Simulation summary

ferroelectric orthorhombic hafnium oxide, C–Sr complex (C_O–Sr_Hf), charge -1, at a 3-fold site of O, C1 symmetry, local vibrational mode: the highest of 2, mainly a stretch of O-C | r²SCAN (remark: its lab check passed, but had no case like this) | harmonic isotope shift ν(¹³C) − ν(¹²C) for substitution of the defect C atom: -22.0 1/cm | Δω_harm (¹⁶O → ¹⁸O at an O site 1.47 Å from the defect C): -14.9 1/cm
amorphous InGaZnO_x (In/Ga/Zn molar ratio 3/2/1), O atom (bonded to 1 In and 3 Zn; 2.93 Å from the defect) at an O vacancy (charge 0; the missing O was bonded to 1 In, 1 Ga and 1 Zn; nearest metals Zn at 2.1 Å, In at 2.3 Å, Ga at 2.5 Å, Ga at 2.6 Å and Zn at 3.2 Å) | LAK on r2SCAN geometries (remark: such values missed their lab check; a learned potential made the glass) | ¹⁷O quadrupole coupling constant (C_Q): 2.60 MHz
HfZrO4 in Pc, Al on Zr's site next to Y on Hf's site, an ordered alloy, in its lowest form at each charge | DD-r2SCAN (remark: not checked against measurements) | lowest diagonal component of the elastic dipole tensor in its principal axes, for charge state -2 and a Fermi level at the valence band edge (positive if it swells the crystal): -0.7 eV | P2 (principal elastic dipole components ordered P1 ≤ P2 ≤ P3, positive = expansive), q = -2, EF = E_VBM: 3.2 eV | P1 in the -2 charge state for EF = Ev (elastic dipole principal values ordered P1 ≥ P2 ≥ P3, positive for dilatation of the crystal): 16.8 eV
AlN (aluminum nitride), Mg–Sc complex (Mg_Al–Sc_Al), charge 0, spin 1/2, about Cs symmetry, nucleus: Al with 4 N at 1.89 to 1.90 Å, 2.86 Å from the atom with the most spin | r2SCAN on HSE06 geometries (remark: the isotropic part lacks core polarization) | isotropic component of the aluminum-27 hyperfine interaction: 6.28 MHz | ²⁷Al anisotropic hyperfine constant b (A∥ = a + 2b): 0.39 MHz
corundum (alumina), Mg–H complex (Mg_Al–H_i), total magnetic moment 0 μB for q = 0 and 1 μB for q = -1, metastable configuration at q = 0 | r²SCAN (remark: one charge is never the lowest (negative U)) | configuration-coordinate difference ΔQ between the q = 0 and q = -1 equilibrium geometries: 2.23 amu^½ Å | maximum displacement of any atom between the q = 0 and q = -1 geometries: 1.02 angstrom
Ru(0001) slab with an ordered (2×2) overlayer of O adatoms in threefold hcp positions (¼ monolayer), C atom (bonded to O and Cr; one of 3 alike) of intact adsorbed Cr(CO)6, coverage = 0.99/nm2 | PBEsol ΔSCF on r2SCAN+rVV10 geometries (remark: not checked against measurements; at best metastable, as a reacted form is lower) | C 1s BE shift (adsorbate-free surface WF added, ref. C bound to O and Cr in Cr(CO)6 gas): -1.99 eV
HfC (hafnium carbide) in Fm-3m, Sn impurity, chemical potentials bounded by the elemental phases or spontaneous vacancy formation, competing compounds not considered | optB86b-vdW on r2SCAN geometries (remark: the same calculation in r2SCAN missed its lab check) | equilibrium activation energy Q for diffusion via C vacancies in the Hf-rich limit, measured from its lowest-energy site: 3.38 eV | equilibrium activation energy Q for diffusion via C vacancies in the C-rich limit, measured from its lowest-energy site: 7.46 eV
amorphous InGaZnO_x (In/Ga/Zn molar ratio 1/3/6), O atom (bonded to 1 In and 3 Zn; 3.93 Å from the defect) at an O vacancy holding two H (charge 0; as two H on metals; the missing O was bonded to 2 Ga and 1 Zn; nearest metals Ga at 1.8 Å, Ga at 1.9 Å, Zn at 2.5 Å, Ga at 2.6 Å and Zn at 3.2 Å) | HSE06 on r2SCAN geometries (remark: such values missed their lab check; a learned potential made the glass) | ¹⁷O quadrupole coupling constant (C_Q): -2.64 MHz
Si (silicon), Ga–S complex (Ga_Si–S_Si), charge 0, spin 1/2, about C3v symmetry, nucleus: Si with 3 Si at 2.35 Å and 1 S at 2.39 Å, with the most spin, mean of 3 alike | HSE06 (remark: probably depends on the cell's size) | ∫(ρ↑ − ρ↓) dV over the atom's Voronoi cell: 0.110 electrons | spin-up minus spin-down s occupation in the atom's PAW sphere: 0.004 electrons | Np↑ − Np↓ in the atom's PAW sphere: 0.035 electrons | integrated d spin density inside the atomic PAW sphere: 0.001 electrons
the aqueous cleavage of the In-P bond of In(OH)2(H2O)-PH2 (a cluster model of InP) by HF, 6 further explicit waters, etchant at 1 mol/L, a path on which the metal first binds the new group | r2SCAN-D4/SMD//B3LYP-D4 (remark: this method missed its lab check; includes the metal's uptake of water; the metal may hold too few waters) | Gibbs free energy of the reactant complex relative to the separated reactants at 25 °C: -44.0 kJ mol⁻¹ | free energy ΔG at 25 °C of the first activated complex, for transfer of H, taking the separated reactants as zero: 20.4 kJ mol⁻¹ | relative free energy of intermediate 1 from the separated reactants, bond intact and no new group except water on the metal, 25 °C: -13.3 kJ mol⁻¹ | ΔG of TS2 relative to the separated reactants (In–F formation and In–O cleavage, 25 °C): 11.2 kJ mol⁻¹ | ΔG(separated reactants → Int2) at 25 °C, with the bond still intact and a new ligand other than water on the metal: -25.0 kJ mol⁻¹ | G_rel of the product complex (25 °C, reference: infinitely separated reactants): -23.4 kJ mol⁻¹
GaN (gallium nitride), Mg–Mg complex (Mg_Ga–Mg_Ga), charge -1, spin 1/2, about Cs symmetry, nucleus: Ga with 4 N at 1.93 to 1.96 Å, 4.96 Å from the atom with the most spin, mean of 2 alike | DD-PBE0 on HSE06 geometries (remark: the isotropic part lacks core polarization) | Fermi contact term for ⁶⁹Ga: -8.89 MHz | ⁶⁹Ga anisotropic hyperfine parameter b (A∥ = a + 2b): 1.65 MHz
bare anatase-phase TiO2 (101) substrate, N atom (in C6H14N; bonded to 2 C, and to Ti of the surface) of the adsorbed product of the step SiH3* → SiH2* + H* (earlier: SiH3(NiPr2) dissociates at its bond to NiPr2), coverage = 0.86/nm2 | PBEsol ΔSCF on r2SCAN+rVV10 geometries (remark: not checked against measurements; the product may have lower forms) | N 1s XPS chemical shift vs. the N atom bonded to 2 C and Si in the free SiH3(NiPr2) molecule: -0.97 eV
4H-silicon carbide, defect pair of P substituting for C and vanadium substituting for Si, ground-state configuration in each charge state | HSE06 (remark: not checked against measurements) | algebraically smallest eigenvalue of Pij, the elastic dipole tensor, in the 0 charge state (positive if the crystal expands): 13.0 eV | P2 (q = 0), elastic dipole tensor eigenvalue with P1 ≤ P2 ≤ P3 (positive for expansion): 26.2 eV | highest principal component of the elastic dipole tensor, P_max (charge state 0, positive for expansion of the host): 26.2 eV
the reaction SiBr(CH3)2* → SiBrCH3* + CH3* on W(110) | rev-vdW-DF2 (remark: this method missed its lab check) | activation energy from the adsorbed reactant: 0.40 eV
clean Ge(100)-p(2×2) surface with asymmetric dimers, S atom (bonded to H and C, and to Ge of the surface) of intact adsorbed MeSH, coverage = 0.78/nm2 | r2SCAN+rVV10 | bond distance R(S–H): 1.36 angstrom | bond distance R(S–C): 1.81 angstrom | S(adsorbate)-Ge(surface) bond distance: 2.45 angstrom | z coordinate relative to the highest non-hydrogen atom of the slab without adsorbate: 1.7 angstrom
zinc-blende ZnS(110) surface with one H2S for every top-layer Zn, a third of them dissociated into SH and H, C atom (in C2H6Al; bonded to 3 H and Al; one of 2 alike) of the adsorbed product of the step S-H* + AlMe3 → S-AlMe2* + CH4, coverage = 0.82/nm2 | HSE06 ΔSCF on r2SCAN+rVV10 geometries (remark: not checked against measurements; the surface is metastable, as it has a lower form; the product may have lower forms) | C 1s CLS (reference: C bonded to 3 H and Al in TMAl gas): -1.37 eV
NH/TiN(111) (1 ML, bulk-continuation N sites), F atom (bonded to Ti of the surface; accepting an H bond from N; one of 2 alike) of reacted F2 (split into 2 × F (on Ti)), coverage = 1.08/nm2 | r2SCAN ΔSCF on r2SCAN+rVV10 geometries (remark: not checked against measurements; an idealized termination; other products may be lower) | F 1s XPS BE shift (ref. F bonded to F in F2 gas, adsorbate-free surface WF added): -10.42 eV | F 1s BE shift due to initial-state effects (reference: F attached to one F in an isolated F2 molecule, after addition of the work function of the surface without adsorbate): -6.51 eV | final-state contribution ΔE_final to the F 1s BE shift from F bonded to a neighboring F in gaseous F2 (vacuum-referenced by adding the adsorbate-free surface's work function): -3.91 eV
BN (boron nitride) in F-43m, Mg–Mg complex (Mg_B–Mg_B), charge -1, spin 1/2, about C2v symmetry, nucleus: N with 4 B at 1.54 to 1.58 Å, 2.37 Å from the atom with the most spin, mean of 4 alike | r2SCAN on HSE06 geometries | ¹⁴N NQCC: 0.42 MHz | ∫(ρ↑ − ρ↓) dV over the atom's Voronoi cell: 0.035 electrons
Sr-W co-doped m-Hf0.5Zr0.5O2 (P21/c), 6.25 cat% Sr and 6.25 cat% W, fully relaxed Hf14Zr14Sr2W2O64 supercell, one special quasi-random structure | r²SCAN (remark: not checked against measurements) | orientationally averaged ε∞: 4.77
gaseous Cu(acac)(N2), name: (acetylacetonato)(dinitrogen)copper | binary-encounter-Bethe (BEB) theory on G0W0 levels//ωB97X-D3(BJ) (remark: not checked against measurements) | total ionisation cross section σ_ion for 70 eV electrons: 22.4 Å² | total ionisation cross section σ_ion for 100 eV electrons: 22.6 Å² | total ionisation cross section σ_ion for 200 eV electrons: 19.4 Å² | total ionisation cross section σ_ion for 500 eV electrons: 12.4 Å² | total ionisation cross section σ_ion for 1000 eV electrons: 7.80 Å²
O3 on an initially clean (110) surface of InAs, molecular adsorption, coverage 0.64 nm⁻² | HSE06-D3//r2SCAN+rVV10 (remark: the same calculation in r2SCAN+rVV10 missed its lab check; at best metastable, as a reacted form is lower in r2SCAN+rVV10; a bond of the surface opens) | Ead (negative values indicate attraction to the surface): -2.06 eV
α-cristobalite SiO2(101) surface with 4.9 single silanol groups per nm², S atom (in ClHSSb; bonded to H and Sb; accepting an H bond from O) of the adsorbed product of the step O-SbCl2* + H2S → O-SbCl(SH)* + HCl (earlier: SbCl3 binds at O-H and loses Cl as HCl), coverage = 0.61/nm2 | r2SCAN ΔSCF on r2SCAN+rVV10 geometries (remark: not checked against measurements; the product may have lower forms; less sure, as electrons probably drifted into a level that the hole pulls down) | ΔBE(S 2p3/2) vs. gas-phase H2S (reference S bonded to 2 H): -1.62 eV | screening term in ΔEB(S 2p3/2) relative to S bound to 2 H in H2S(g): -2.01 eV
layer of adsorbed CN on the Al/Cu-terminated (001) facet of η2-CuAl (lattice axes ordered b < c < a), surface cell area 1.23 nm² | RPBE//rev-vdW-DF2 (remark: not checked against measurements; the surface itself rearranges; at best metastable in rev-vdW-DF2; may be far too high, as forms that rebuild the surface were set aside) | E_f/adsorbate (mean) at 8.1 per nm², gas references CH4, NH3 and H2: 2.99 eV | E_f/adsorbate (mean) at 10.6 per nm², gas references CH4, NH3 and H2: 3.39 eV
an SnS-type monolayer of SiGeSe2 (Si and Se above, Ge and Se below), lowest form kept from a search in a 2×2 cell, on the polar form's lattice, space group P1 | r2SCAN+rVV10 (remark: not checked against measurements; the gap closes away from the polar form, so it's sensitive to the k-mesh; only roughly relaxed, and may have returned to the polar or another known form) | total energy minus that of the polar form: -85.00 meV per 4-atom cell
solid Mg(C14H29N2Si)2 (C14H29N2Si has SMILES C[Si](C)(CN1CCCCC1)[N-]C1CCCCC1), molecular solid crystallizing in P2/c, primitive cell containing 4 formula units | PBE0-D4//rev-vdW-DF2 (remark: the same calculation in rev-vdW-DF2 missed its lab check on differences between like compounds) | magnitude of the static lattice energy (vibrations neglected): 143.3 kJ mol⁻¹ | Δ_subH at 298 K (approximated by static Δ_subE − 2RT): 138.3 kJ mol⁻¹ | dispersion component (D4) of the static energy of sublimation: 170.5 kJ mol⁻¹
amorphous In-Zn-O with In:Zn = 1:1, Zn atom (neighbours O at 1.96, 2.01 and 2.02 Å; H at 1.61 Å; nearest metal Zn at 2.78 Å; 1.61 Å from the defect) at an O vacancy holding one H (charge 0; as H on metal; the missing O was bonded to 1 In and 2 Zn; nearest metals Zn at 1.8 Å, Zn at 1.9 Å, In at 2.7 Å, Zn at 3.2 Å and Zn at 3.7 Å) | HSE06 on r2SCAN geometries (remark: not checked against measurements; a learned potential made the glass; the isotropic part lacks core polarization; this form is never the stable one in HSE06) | isotropic part of the ⁶⁷Zn hyperfine interaction: 12.0 MHz | smallest-magnitude principal value of the ⁶⁷Zn hyperfine tensor: 11.1 MHz | principal ⁶⁷Zn hyperfine coupling constant of intermediate magnitude: 11.6 MHz | ⁶⁷Zn hyperfine tensor eigenvalue of greatest magnitude: 13.3 MHz
near-interface V_O–S complex for HfO2/SiO2 on Si(001), interface 1 (upper Si(001) against SiO2) + 0.1 Å into a-SiO2 | HSE06 (remark: one site in one model; one charge is only metastable; the defect moves or rebonds away from this site; includes a wider rearrangement of the stack; this method missed its lab check) | Fermi energy relative to the Si VBM at which charge states +2 and 0 are equally stable: -1.08 eV | Fermi energy relative to the Si VBM at which charge states +1 and 0 are equally stable: -2.49 eV
H transfer to the surface (SiH2Cl2* → SiHCl2* + H*) on the Si-terminated CoSi2(111) slab with a preadsorbed Co layer of 5.4 atoms nm⁻², surface cell area 1.12 nm² | rev-vdW-DF2 (remark: this method missed its lab check on clean surfaces' barriers; an adsorbed state may be short-lived; it may split as it lands) | activation energy from the adsorbed reactant: 0.00 eV
alpha-molybdenum trioxide, interstitial W atom | DD-RSH-CAM (remark: a lower state may be missing; a charge may not be stable; this method missed its lab check on levels) | 0–0 transition energy for electron capture starting from charge state +5: 2.43 eV | Franck-Condon shift dFC for capture of an electron by a center of charge +5: 0.97 eV | photoluminescence peak energy for radiative recombination of a conduction-band electron with the defect in charge state +5: 1.46 eV | luminescence band width at 300 K for capture of an electron by the defect with charge +5: 0.59 eV
one adsorbed Na atom on an Rh(110) substrate | PBEsol (remark: the same calculation in r2SCAN+rVV10 missed its lab check on barriers) | adatom migration barrier for hopping in the most favorable direction: 0.102 eV | Ea for hopping along the second-fastest diffusion direction: 0.446 eV
isolated Zn adatom at the A-type step (square microfacet) of Hf(0001) | transition-state theory on PBEsol (remark: the same calculation in r2SCAN+rVV10 missed its lab check on barriers) | hop-over (roll-over) step-descent rate per path at 25 °C: 2000 s⁻¹ | hop-over (roll-over) step-descent rate per path at 100 °C: 130000 s⁻¹ | hop-over (roll-over) step-descent rate per path at 250 °C: 1.6e+07 s⁻¹ | hop-over (roll-over) step-descent rate per path at 400 °C: 2.2e+08 s⁻¹
zinc-blende SiGe in F-43m, Sn on Ge's site next to a vacancy of Si, an ordered alloy, charge +1, spin 1/2, about Cs symmetry, nucleus: Si with 3 Ge at 2.39 to 2.44 Å and 1 Sn at 2.71 Å, 4.37 Å from the atom with the most spin, mean of 2 alike | DD-PBE0 on HSE06 geometries (remark: sensitive to the k-mesh; rough, as it's sensitive to the k-mesh; the isotropic part lacks core polarization) | isotropic part of the ²⁹Si hyperfine tensor: -6.65 MHz | anisotropic part b of the silicon-29 hyperfine interaction (where A∥ = a + 2b): -1.82 MHz